First-principles data

| Compound | Case | Theory | Remark | Result |
|---|---|---|---|---|
| hydroxylated α-Al2O3(0001) surface with 15.3 bridging OH groups per nm² | Al atom (in C2H6AlO3; bonded to 2 C and O, and to 2 O of the surface) of the adsorbed product of the step O-AlMe2* + O3 → O-AlMe(CH2-OOOH)* (earlier: AlMe3 monomer binds at O-H and loses Me as CH4), surface concentration Γ = 0.73 nm⁻² | r²SCAN+rVV10 | the product may have lower forms | minimum Al–C bond length 1.99 Å; longest Al-C bond distance 2.04 Å; aluminum–oxygen bond length 2.13 Å; shortest Al–O_surf bond distance 1.79 Å; d_max(Al–O_surf) 2.06 Å; height above the topmost non-hydrogen atom of the adsorbate-free surface 1.5 Å |
| bare amorphous InGaZnO4 | Al atom (in C4H10Al; bonded to 2 C, and to 2 O of the surface) of reacted AlEt3 (split into C4H10Al (on O) and C2H5 (on Ga)), coverage 0.86 per nm² | r²SCAN+rVV10 | one small patch, and a learned potential made the glass; other products may be lower | minimum Al–C bond length 1.97 Å; longest Al-C bond distance 1.99 Å; shortest Al–O_surf bond distance 1.76 Å; d_max(Al–O_surf) 1.87 Å; height above the topmost non-hydrogen atom of the adsorbate-free surface -0.1 Å |
| dried amorphous SiO2 surface with strained, exposed Si and a free OH density of 1.4 nm⁻² | Al atom (in C2H6Al; bonded to 2 C, and to 2 O of the surface) of reacted AlMe3 (split into C2H6Al (on O) and CH3 (on Si)), surface concentration Γ = 0.69 nm⁻² | r²SCAN+rVV10 | one small patch, and a learned potential made the glass; the surface is metastable, as it has a lower form; other products may be lower | minimum Al–C bond length 1.93 Å; longest Al-C bond distance 1.95 Å; shortest Al–O_surf bond distance 1.73 Å; d_max(Al–O_surf) 2.11 Å; height above the topmost non-hydrogen atom of the adsorbate-free surface -0.6 Å |
| pristine RuAl(110) | Al atom (bonded to 3 C, and to 2 Ru and Al of the surface) of intact adsorbed AlMe3, surface concentration Γ = 1.00 nm⁻² | r²SCAN+rVV10 | - | minimum Al–C bond length 1.96 Å; longest Al-C bond distance 2.13 Å; adsorbate–surface Al–Ru bond length 2.51 Å; bond distance r(Al–Al) to the surface 2.68 Å; height above the topmost non-hydrogen atom of the adsorbate-free surface 2.1 Å |
| HfO2(-111) (monoclinic, hydroxylated, 2.3 terminal OH nm⁻² + 2.3 bridging OH nm⁻²) | Al atom (bonded to 3 C, and to O of the surface) of intact adsorbed AlEt3, surface concentration Γ = 0.76 nm⁻² | r²SCAN+rVV10 | a bond of the surface opens | minimum Al–C bond length 1.98 Å; longest Al-C bond distance 2.09 Å; adsorbate–surface Al–O bond length 1.83 Å; height above the topmost non-hydrogen atom of the adsorbate-free surface 0.9 Å |
| clean Si-Co-Si trilayer-terminated CoSi2(111) | Al atom (bonded to 3 C, and to Si and Co of the surface) of intact adsorbed AlEt3, surface concentration Γ = 0.91 nm⁻² | r²SCAN+rVV10 | at best metastable, as a reacted form is lower | minimum Al–C bond length 1.98 Å; longest Al-C bond distance 2.28 Å; adsorbate–surface Al–Si bond length 2.56 Å; adsorbate–surface Al–Co bond length 2.57 Å; height above the topmost non-hydrogen atom of the adsorbate-free surface 2.1 Å |